DFT results

hydroxylated α-cristobalite SiO$_2$(101) (4.9 OH/nm², single silanols), etch step (*O)3SiF + PF5(g) → (*O)2SiF2 + *OPF4 (PF5 breaking the Si-O back bond), supercell cross-section 1.63 nm² / r²SCAN+rVV10 / Si-F distance at the transition state (a bond that the reaction forms): 1.78 Å / O-P distance at the transition state (a bond that the reaction forms): 1.79 Å / scissile F–P bond length in the transition structure: 1.83 angstrom / scissile Si–O bond length in the transition structure: 1.91 angstrom
Si(100)-(2×1), with one F on each dimer atom, etch step (*Ge)(*Si)SiF2 + HF(g) → (*Si)SiF3 + *GeH (HF breaking the Si-Ge back bond; once the site has reacted with 1 F2; Ge in place of one of the site's Si neighbours), 1.18 nm² cell / r²SCAN+rVV10 / Si-F separation at the saddle point (bond formed in the reaction): 1.81 angstrom / Ge-H separation at the saddle point (bond formed in the reaction): 1.89 angstrom / F-H separation at the saddle point (bond broken in the reaction): 1.09 angstrom / Si-Ge separation at the saddle point (bond broken in the reaction): 2.87 angstrom / lower bound on the imaginary frequency of the transition state: 563 cm⁻¹